First-principles data

1. α-quartz silica, Sn-vacancy pair (Sn$_\text{Si}$–V$_\text{Si}$), charge 0, atom: Sn with 4 O at 1.91 to 2.02 Å, part of the defect: r2SCAN ΔSCF (remark: such values missed their lab check, which had only other elements) Sn 3d core-level shift with respect to Sn_Si in the 0 charge state 0.16 eV, initial-state Sn 3d binding-energy shift with respect to the Sn_Si defect with charge 0 0.45 eV, final-state screening term in ΔE$_{B}$(Sn 3d) relative to Sn_Si(q = 0) -0.29 eV
2. V_O–F complex near the a-HfO$_{2}$/a-InGaZnO$_{4}$ interface, in the amorphous InGaZnO$_{4}$, 2.4 Å away from interface 1: DFT-r2SCAN (remark: one site in one model; includes a wider rearrangement of the stack; a lower structure may be missing; not checked against measurements) E$_{b}$(F) at E$_{F}$ = E$_{V}$ of a-InGaZnO$_{4}$ (vs. free F atom, E$_{b}$ > 0 means bound) 3.26 eV, E$_{b}$(F) at E$_{F}$ = midgap of a-InGaZnO$_{4}$ (vs. free F atom, E$_{b}$ > 0 means bound) 4.01 eV, energy gain on capture of a free F atom (positive if bound), Fermi level at the a-InGaZnO$_{4}$ conduction band minimum 4.77 eV
3. H_i in a-In-Ga-Zn-O (In:Ga:Zn = 10:1:1), number of atoms: 177, sample index: 1: DFT-HSE06 (remark: a learned potential made the glass; the activation energy is too high, to judge by measurements) E$_{m}$ (long-range, from the deepest site), q = +1 1.73 eV
4. amorphous InGaZnO$_{4}$ with 6.9 OH groups/nm², Cl atom (in Cl3Ti; bonded to Ti, and to Ga of the surface) of the adsorbed product of the step O-H* + TiCl4 → O-TiCl3* + HCl, surface coverage 0.86 nm⁻²: r2SCAN ΔSCF on r2SCAN+rVV10 geometries (remark: its lab check passed, but had no case like this; one small patch, and a learned potential made the glass; the surface is metastable, as it has a lower form; the product may have lower forms) Cl 2p3/2 core-level binding energy (CLBE, from the surface's pre-adsorption vacuum level, aligned to one measured peak) 204.13 eV
5. intermetallic RbAu$_{4}$In$_{6}$ (space group #187), relaxed using the r2SCAN functional: r2SCAN+SOC + Boltzmann transport with a constant mean free path (remark: not checked against measurements) three-axis average of the transverse orbital MR at a field-mean free path product of 100 T nm 3.8 %, three-axis average of the transverse orbital MR at a field-mean free path product of 1000 T nm 81 %, longitudinal orbital MR ratio [ρ(B) − ρ(0)]/ρ(0) at Bℓ = 100 T nm, three-axis mean 1.6 %, longitudinal orbital MR ratio [ρ(B) − ρ(0)]/ρ(0) at Bℓ = 1000 T nm, three-axis mean 24 %
6. [Sn(H$_{2}$O)$_{5}$]²⁺ + NH$_{3}$ = [Sn(NH$_{3}$)(H$_{2}$O)$_{5}$]²⁺ (aqueous): ωB97M-V/C-PCM//B3LYP-D4 with no outer waters (remark: the same calculation in ωB97M-V/SMD missed its lab check) common logarithm of the equilibrium binding constant at 25 °C 7.7
7. Al3Sc (space group Pm-3m), S migration by the interstitial mechanism: DFT-r2SCAN (remark: not checked against measurements) migration energy for three-dimensional diffusion excluding zero-point energy 0.88 eV, zero-point-corrected energy barrier to three-dimensional migration 0.89 eV
8. lithium (Li) (space group #229): DFT-PBEsol lattice constant a 3.434 Å; vs experiment: a = 3.5 Å (bcc, 298 K)
9. barium monogermanide (BaGe) (space group #63), axis convention c < a < b: RPBE + Boltzmann transport with electron-phonon scattering (remark: the same calculation in r2SCAN missed its lab check) ρ$_{ph}$ along the a axis at 295 K 60.9 μΩ·cm, b-axis phonon-limited resistivity at 295 K 318 μΩ·cm, ρ$_{c}$(295 K), phonon-limited 32.3 μΩ·cm, 295 K lattice-scattering resistivity ρ$_{ph}$ (harmonic mean over the three principal axes) 59.3 μΩ·cm, λ$_{mfp}$ at 295 K, from ρλ/ρ$_{e}$-ph 8.29 nm
10. cubic BaPtAs, relaxed using the r2SCAN functional: HSE06 + Boltzmann transport with a constant mean free path (remark: the same calculation in r2SCAN missed its lab check; without dispersion, so weakly bound layers or chains may lie too far apart; the mean Hall coefficient's sign depends on the scattering that is assumed) ordinary Hall coefficient for ω$_{cτ}$ ≪ 1 at 295 K (R$_{H}$ < 0 for electrons) 42.4 ×10⁻¹⁰ m³/C
11. SiH3Cl adsorbed on bare Rh(111), coverage 1.01 per nm², reacted: split into SiCl (on Rh) and 3 × H (on Rh), 3 Si-H bonds opened: RPBE shortest Si_ads–Rh_surf bond distance 2.30 Å
12. hydroxylated wurtzite ZnO(0001) surface with a bridging OH density of 5.6 nm⁻², reaction O-H* + ZrCp(NMe2)3 → O-Zr(C5H5)(NMe2)2* + HNMe2 (first ligand exchange), in-plane supercell area 1.08 nm²: r2SCAN+rVV10 (remark: the polar slab has an unscreened field) zero-point energy correction to the adsorption energy before reaction 0.05 eV